Computed values

Bi3SbSe3Te3, 2D sheet
functional: PBEsol
remark: doubtful
electron affinity: 4.9 eV

SiSn (F-43m), (110) surface, 6.4 Å film, hydrogen-capped
functional: PBEsol
electron affinity: 3.4 eV

magnesium zinc telluride Mg2Zn3Te5 (R3m), (010) facet, 6.6-Å-thick slab
functional: PBE+U
electron affinity: 3.4 eV

magnesium zinc oxide Mg2ZnO3 (Immm), (010) facet, 8.6-Å-thick slab
functional: HSE06
electron affinity: 2.0 eV

(11-20)-oriented RbO3Br surface (R3m), 12.3-Å-thick slab
functional: PBEsol
electron affinity: 2.6 eV

titanium tin fluoride TiSnF8 (Cmmm), 2D sheet, N = 2 layers
functional: PBE+D3(BJ)
electron affinity: 6.8 eV

α-MoO3, 2D sheet, N = 2 layers
functional: rev-vdW-DF2
electron affinity: 7.0 eV
observed: MoO3 (Pnma): electron affinity 6.4 eV

(010)-oriented In2AlAs2Sb surface (Imm2), 8.6-Å-thick slab
functional: PBE+D3
electron affinity: 3.8 eV